Computed values

Li2Ga2SeS3 (space group C2, No. 5) was studied in PET-MAD-S 1.6+D3(BJ) (machine-learned potential), where its Hill shear modulus equals 22.72 GPa, its aggregate Young's modulus Y (VRH) equals 58.59 GPa, its maximum zone-centre phonon frequency ω_max of the modelled cell equals 394.6 1/cm, its ΔE_mix vs. I-42d LiGaS2 and I-42d LiGaSe2 equals 2.802 meV per atom, its VRH Poisson's ratio equals 0.290 and its vL (polycrystal) equals 4.786 km/s. Pd2Co3NiSn8 (space group P1, No. 1) was studied in MACE-MPA-0 (machine-learned potential), where its Hill shear modulus equals 44.50 GPa, its aggregate Young's modulus Y (VRH) equals 116.1 GPa, its maximum zone-centre phonon frequency ω_max of the modelled cell equals 208.8 1/cm, its ΔE_mix vs. C2/m PdNi2Sn4 and C2/m PdCo2Sn4 equals -1.426 meV per atom, its VRH Poisson's ratio equals 0.305 and its vL (polycrystal) equals 4.256 km/s. Within PET-OMat-S (machine-learned potential), Sr2Cu2Zn (space group Immm, No. 71) is found to have a Hill shear modulus of 14.79 GPa, an aggregate Young's modulus Y (VRH) of 38.13 GPa, a VRH Poisson's ratio of 0.289, a vL (polycrystal) of 3.218 km/s, a shear sound speed (polycrystalline) of 1.754 km/s and an elastic Debye temperature θD of 198.2 K. AlIn3N4 (space group Amm2, No. 38) was studied in PET-MAD-S 1.6 (machine-learned potential), where its Hill shear modulus equals 59.57 GPa, its aggregate Young's modulus Y (VRH) equals 156.9 GPa, its ΔE_mix vs. P42/mnm AlN and P42/mnm InN equals 58.63 meV per atom, its VRH Poisson's ratio equals 0.317, its calculated Vickers hardness (empirical relation) equals 8.995 GPa and its vL (polycrystal) equals 6.070 km/s. Within DFT (PBEsol), Sr6Si2SO (space group C2/m, No. 12) is found to have a Hill shear modulus of 18.54 GPa, an aggregate Young's modulus Y (VRH) of 48.36 GPa, a maximum zone-centre phonon frequency ω_max of the modelled cell of 315.3 1/cm, a VRH Poisson's ratio of 0.304, a vL (polycrystal) of 4.258 km/s and a shear sound speed (polycrystalline) of 2.258 km/s. Within PET-OMAD-S (machine-learned potential), Sc9ZrIn2 (space group P4/mmm) is found to have a Hill shear modulus of 35.86 GPa, an aggregate Young's modulus Y (VRH) of 88.34 GPa, a C11 of 83.45 GPa, a C12 of 46.53 GPa, a C13 of 36.90 GPa and a C33 of 86.63 GPa. Sc2TeSe (space group P63/mmc, No. 194) was studied in PET-OMat-S (machine-learned potential), where its Hill shear modulus equals 39.47 GPa, its aggregate Young's modulus Y (VRH) equals 99.93 GPa, its C11 equals 106.6 GPa, its C12 equals 46.54 GPa, its C13 equals 53.31 GPa and its C33 equals 123.3 GPa. Within rigid-ion Morse (force field), MgZnSnO4 (space group Imma, No. 74) is found to have a Hill shear modulus of 64.38 GPa, an aggregate Young's modulus Y (VRH) of 168.4 GPa, a VRH Poisson's ratio of 0.308, a vL (polycrystal) of 6.414 km/s, a shear sound speed (polycrystalline) of 3.379 km/s and an elastic Debye temperature θD of 498.9 K.